HISS run on ScFeCo₂Sb₂ (scandium iron cobalt antimonide) (Pmn2₁), (0 1 0) surface, 8.2 Å film finished: density of states within about 0.2 eV of the Fermi energy = 0.182 states/eV per atom, spin polarization near the Fermi level = 23.42 %, largest local magnetic moment (spin contribution) = 3.337 μ_B
DFT (r2SCAN) run on La₃Sc₃As₂S (Cm) finished: mass density = 5.234 g cm⁻³, mean nearest-neighbor separation = 2.792 Å, unit-cell parameter b = 3.998 Å, angle β between the conventional lattice vectors a and c = 94.58 °, average bond length from Sc to its 2 closest atoms = 2.694 Å, average bond length from La to its 2 closest atoms = 3.053 Å
sX-LDA run on InGa₂P₂Sb(0 1 0) (Cm), 6.2 Å film (remark: doubtful: it includes the strain energy of another functional's geometry) finished: surface energy per unit area = 0.79 J m⁻²
DFT-LDA run on ZnIn2MnO6 (R3), Pb substituting for In (site 1 of 2), 1 in 8 finished: theoretical maximum bandgap in the neighbourhood of the Fermi energy = 0.352 eV, theoretical energy separation between the highest filled and lowest empty states = 0.289 eV
DFT (r2SCAN) run on intermetallic Pt₂Cu (P3m1), manganese-on-copper substitution (Mn_Cu) (next to 3 Cu and 9 Pt), 1 in 12 finished: density of states within about 0.4 eV of the Fermi energy = 0.749 states/eV per atom, spin polarization near the Fermi level = 0.06 %, net spin magnetization integrated over the cell = 4.507 μ_B, largest local magnetic moment (spin contribution) = 4.202 μ_B
r²SCAN+SOC run on Sn₃Si₄ (tin silicide) (C2/m) finished: density of states within about 0.4 eV of the Fermi energy = 0.035 states/eV per atom
MS-B86bl run on intermetallic Hf₃ZrMn₂ (P4/mmm), neutral manganese-on-hafnium antisite (Mn_Hf) (14-fold site), 24-atom cell (remark: doubtful) finished: density of states within about 0.4 eV of the Fermi energy = 1.035 states/eV per atom, spin polarization near the Fermi level = -24.93 %, net spin magnetization integrated over the cell = 0.693 μ_B, largest local magnetic moment (spin contribution) = 3.370 μ_B
DFT (r2SCAN) run on intermetallic Au₂Zn₃(1 0 0) (Fdd2), 9.2 Å film finished: surface energy per unit area = 0.77 J m⁻²
DFT (r2SCAN) run on calcium metasilicate-walstromite, silver-on-calcium substitution (Ag_Ca) (site 1 of 3), 1 in 6 finished: unit-cell parameter a = 6.555 Å, unit-cell parameter b = 6.600 Å, c lattice constant = 9.266 Å, average bond length at the dopant site (6 nearest neighbors) = 2.350 Å, change in average atomic volume = -1.287 %
DFT (PBEsol) run on Pb₂CdS₃ (lead cadmium sulfide) (Cmcm), (0 0 1) surface, 11.7 Å film finished: IP = 4.50 eV
SevenNet-l3i5 (machine-learned potential) run on intermetallic La₂Sc (R32), potassium-on-lanthanum substitution (K_La) (next to 6 La and 6 Sc), 1 in 16 finished: ΔE_sub = 1.54 eV
rVV10 run on CaSn2S5 (Pmmn), neutral S vacancy (4-fold site), 32-atom cell, from the pure elements finished: defect formation enthalpy ΔHf = 1.73 eV